Calculations on ThNCl in P4/nmm with DD-r2SCANH with spin-orbit coupling yield a DD-r²SCANH direct–fundamental gap difference E_g,dir − E_g of 0.31 eV.
With DD-r2SCANH with spin-orbit coupling, we obtain for Sr2MgO2F2 in I4/mmm, no. 139 a DD-r²SCANH direct–fundamental gap difference E_g,dir − E_g of 0.34 eV.
Calculations on Na4BiInO6 in C2 with DD-r2SCANH with spin-orbit coupling yield a DD-r²SCANH direct–fundamental gap difference E_g,dir − E_g of 0.10 eV.
With DD-r2SCANH with spin-orbit coupling, we obtain for RbLaS2 in R-3m a DD-r²SCANH direct–fundamental gap difference E_g,dir − E_g of 0.27 eV.
With DD-r2SCANH with spin-orbit coupling, we obtain for RbNaTa2O6 in C2/m a DD-r²SCANH direct–fundamental gap difference E_g,dir − E_g of 0.00 eV.
Calculations on Ba2NI in R-3m, no. 166 with DD-r2SCANH with spin-orbit coupling yield a DD-r²SCANH direct–fundamental gap difference E_g,dir − E_g of 0.00 eV.
With DD-r2SCANH with spin-orbit coupling, we obtain for Rb3MoO3F3 in R3, no. 146 a DD-r²SCANH direct–fundamental gap difference E_g,dir − E_g of 0.00 eV.
With DD-r2SCANH with spin-orbit coupling, we obtain for Rb2CdCr2O8·2H2O in P-1 a DD-r²SCANH direct–fundamental gap difference E_g,dir − E_g of 0.07 eV.
With DD-r2SCANH, we obtain for potassium calcium carbonate fluoride in P-6m2, no. 187 a DD-r²SCANH direct–fundamental gap difference E_g,dir − E_g of 0.00 eV.
With DD-r2SCANH with spin-orbit coupling, we obtain for chalcopyrite AgGaSe2 in I-42d a DD-r²SCANH direct–fundamental gap difference E_g,dir − E_g of 0.00 eV.
With DD-r2SCANH, we obtain for Li2BeCl4 in I-4, no. 82 a DD-r²SCANH direct–fundamental gap difference E_g,dir − E_g of 0.06 eV.
With DD-r2SCANH, we obtain for LiBeB2N3 in Cm a DD-r²SCANH direct–fundamental gap difference E_g,dir − E_g of 0.40 eV.